DFT results

MgCd2Zn2Te5 (R3m) was studied in PET-OMat-S (machine-learned potential), where its VRH shear modulus G equals 14.99 GPa, its VRH-averaged elastic modulus E equals 39.54 GPa, its elastic stiffness coefficient c$_{11}$ equals 58.74 GPa, its elastic stiffness coefficient c$_{12}$ equals 25.73 GPa, its elastic stiffness coefficient c$_{13}$ equals 22.90 GPa and its elastic stiffness coefficient c$_{33}$ equals 67.69 GPa.
Within PET-MAD-S 1.6 (machine-learned potential), Pd$_6$Cd$_3$MgSi$_2$ (R3m, rhombohedral) is found to have a VRH shear modulus G of 48.95 GPa, a VRH-averaged elastic modulus E of 129.8 GPa, a maximum zone-centre vibrational frequency of the computational cell of 410.6 1/cm, a Poisson's ratio ν$_H$ in the Hill approximation of 0.326, a longitudinal acoustic velocity (polycrystalline average) of 4.613 km/s and an aggregate shear-wave velocity V$_S$ of 2.343 km/s.
Within PET-OMat-S (machine-learned potential), CuNb$_4$ (Fmmm, orthorhombic) is found to have a VRH shear modulus G of 40.85 GPa, a VRH-averaged elastic modulus E of 113.1 GPa, a Poisson's ratio ν$_H$ in the Hill approximation of 0.384, a longitudinal acoustic velocity (polycrystalline average) of 5.079 km/s, an aggregate shear-wave velocity V$_S$ of 2.203 km/s and a θ$_D$ from the mean sound velocity of 287.2 K.
Within PET-OMat-S (machine-learned potential), NbMoSi2 (P3m1) is found to have a VRH shear modulus G of 43.38 GPa, a VRH-averaged elastic modulus E of 119.9 GPa, an elastic stiffness coefficient c$_{11}$ of 165.3 GPa, an elastic stiffness coefficient c$_{12}$ of 152.7 GPa, an elastic stiffness coefficient c$_{13}$ of 168.8 GPa and an elastic stiffness coefficient c$_{33}$ of 302.3 GPa.
Ru$_2$ZrGe (P4/mmm, tetragonal) was studied in GGA-PBEsol, where its VRH shear modulus G equals 88.55 GPa, its VRH-averaged elastic modulus E equals 234.6 GPa, its elastic stiffness coefficient c$_{11}$ equals 312.8 GPa, its elastic stiffness coefficient c$_{12}$ equals 174.5 GPa, its elastic stiffness coefficient c$_{13}$ equals 178.1 GPa and its elastic stiffness coefficient c$_{33}$ equals 317.5 GPa.
PtSnSe$_4$ (Imma, orthorhombic) was studied in GGA-PBEsol, where its VRH shear modulus G equals 22.83 GPa, its VRH-averaged elastic modulus E equals 56.64 GPa, its Poisson's ratio ν$_H$ in the Hill approximation equals 0.241, its longitudinal acoustic velocity (polycrystalline average) equals 3.098 km/s and its aggregate shear-wave velocity V$_S$ equals 1.810 km/s.
Na$_2$O (Fm$\bar{3}$m, cubic) was studied in GGA-PBEsol, where its VRH shear modulus G equals 31.84 GPa, its VRH-averaged elastic modulus E equals 78.43 GPa, its elastic stiffness coefficient c$_{11}$ equals 107.4 GPa, its elastic stiffness coefficient c$_{12}$ equals 19.32 GPa, its elastic stiffness coefficient c$_{44}$ equals 25.57 GPa and its maximum zone-centre vibrational frequency of the computational cell equals 350.9 1/cm.
Within GGA-PBEsol, Ga$_5$InSb$_6$ (P3m1, trigonal) is found to have a VRH shear modulus G of 27.70 GPa, a VRH-averaged elastic modulus E of 70.01 GPa, an elastic stiffness coefficient c$_{11}$ of 89.72 GPa, an elastic stiffness coefficient c$_{12}$ of 32.86 GPa, an elastic stiffness coefficient c$_{13}$ of 22.88 GPa and an elastic stiffness coefficient c$_{33}$ of 108.3 GPa.